First-principles data

Q: What does MS2 give for a neutral Zn-on-In antisite defect (Zn_In) (site 1 of 2) in defect chalcopyrite In2Se4Zn (35-atom cell, μi = μi(pure element)) (remark: doubtful: it includes the strain energy of another functional's geometry)?
A: The E_form is 1.02 eV.